Calculated properties

amorphous Si2Ta2O9 on Si3Ge by dielectric-dependent PBE0 (remark: a learned potential made the glass; this method failed its lab check) => calculated E_g (insulator) 6.758 eV
BaBr2 (001)/SrHBr (001) by r2SCAN+rVV10 => ideal work of separation (W_sep) 0.28 J/m², shortest interfacial contact distance 3.35 Å, interface dipole -0.21 eV
KTaxNb1−xO3 (x = 0.75)/KxAg1−xNbO3 (x = 0.5) interface on LaGa0.75Lu0.25O3(001) by a dielectric-dependent hybrid+SOC => valence band offset (KTa0.75Nb0.25O3 relative to K0.5Ag0.5NbO3) -0.426 eV, calculated E_g(KTa0.75Nb0.25O3) 3.483 eV, calculated E_g(K0.5Ag0.5NbO3) 2.712 eV
PbZrO3 (001) (distorted by relaxation)/Fe (100) by r2SCAN+rVV10 (remark: this method missed its lab check) => film material's bulk k-value (static, out-of-plane) 89.1, optical dielectric constant of the film's bulk crystal along the film normal 5.72
LaCu2 on Ge (100) by DFT-r2SCAN => interfacial energy -0.92 J/m²
hexagonal MoTe2 (0001)/CuGaS2 (101) by r2SCAN+rVV10 with HSE06 band edges => valence band offset (MoTe2 relative to CuGaS2) 0.11 eV, conduction band offset (MoTe2 relative to CuGaS2) -0.87 eV
CaHfxTi1−xO3 (x = 0.75)/KNbO3 interface on CaHf0.75Ti0.25O3(001) by a dielectric-dependent hybrid+SOC => valence band offset (CaHf0.75Ti0.25O3 relative to KNbO3) -0.310 eV, calculated E_g(CaHf0.75Ti0.25O3) 5.063 eV, calculated E_g(KNbO3) 2.941 eV
Fe (110) in contact with bixbyite-structured Sc2O3 (110) by r2SCAN+rVV10 (remark: this method failed a lab check: a work of adhesion's change between two substrates) => separation work 1.49 J/m², interfacial work of adhesion (bounded above by 2γ of the metal) 1.49 J/m², wetting angle 118 deg
I4/mmm Pt2Si(101) on P63/mmc InSe(0001) by r2SCAN+rVV10 with HSE06 band edges (remark: this method failed a lab check: a barrier's change between two metals on one substrate) => electron injection barrier -0.23 eV, hole injection barrier 1.35 eV
HfPt deposited on amorphous HfO2 by DFT-r2SCAN (remark: a learned potential made the glass) => separated-electrode WF 3.677 eV, work per unit area to separate the interface without relaxation 3.351 J/m²
BAs (111)B/hexagonal MoTe2 (0001) by r2SCAN+rVV10 => ideal work of separation (W_sep) 0.55 J/m², shortest interfacial contact distance 3.49 Å
crystalline Al3Ti deposited on amorphous ZrO2, with 4.5 interfacial O atoms per nm² by DFT-r2SCAN (remark: a learned potential made the glass; this method failed its lab check) => eWF 3.563 eV